Computed values

1. BaMn2PAs (I4mm, tetragonal), Ga_Mn defect, on 1 of 10 sublattice sites: r2SCAN spin polarisation near the Fermi level -30.39 %, net spin moment of the cell 40.76 μB, largest spin moment on one atom 4.164 μB
2. Co3GaGe2 (P6/mmm), neutral O interstitial, 36-atom cell: PBEsol (remark: doubtful) spin polarisation near the Fermi level -12.40 %, net spin moment of the cell 1.544 μB
3. intermetallic CoAl5(11-20) surface (P-3m1, trigonal), film thickness 8.4 Å: HSE06 spin polarisation near the Fermi level 7.30 %, largest spin moment on one atom 1.764 μB
4. intermetallic MnAu2Ga(110) surface (Fm-3m, cubic), film thickness 4.5 Å: optPBE-vdW (remark: doubtful) spin polarisation near the Fermi level -8.68 %
5. DyAgSn (P63mc): SCAN+rVV10 spin polarisation near the Fermi level -91.36 %, largest spin moment on one atom 4.781 μB
6. PtNiCu2 (I4/mmm), Co substituting for Ni, 1 in 8: r2SCAN+rVV10 (remark: doubtful) spin polarisation near the Fermi level -32.29 %, net spin moment of the cell 5.514 μB
7. Ni2AlO4 (nickel aluminum oxide) (I41/amd, tetragonal), Zn_Al defect, on 1 of 4 sublattice sites: HSE06 spin polarisation near the Fermi level 100 %, net spin moment of the cell 11 μB
8. intermetallic Pt5NiCu6(001) surface (Immm, orthorhombic), film thickness 5.7 Å: HSE06 spin polarisation near the Fermi level -1.67 %, largest spin moment on one atom 0.919 μB
9. MgCo2O3 (magnesium cobalt oxide) (Immm, orthorhombic): BEEF-vdW (remark: not the ground state; doubtful) spin polarisation near the Fermi level -73.48 %
10. CaNi2Zn3 (P6/mmm), Fe substituting for Ni, 1 in 12: N12 spin polarisation near the Fermi level -8.59 %, net spin moment of the cell 1.262 μB, largest spin moment on one atom 1.716 μB
11. intermetallic RhCo2Ag (P3m1, trigonal), Zn_Co defect (next to 9 Co and 3 Rh), on 1 of 18 sublattice sites: r2SCAN+rVV10 spin polarisation near the Fermi level -47.51 %, net spin moment of the cell 38.49 μB, largest spin moment on one atom 2.158 μB
12. Ta2Mn3Si (tantalum manganese silicide) (P63/mmc, hexagonal), (10-10) facet, film thickness 8.3 Å: HSE06 (remark: doubtful: the cells may be in different spin or electronic states, so their differences needn't come from the stated change) spin polarisation near the Fermi level -5.02 %